Computed values

Hf2Se3 (C2/m), on the lattice of Hf2S3 by hybrid DFT (HSE06) -> computed electronic band gap 0.00 eV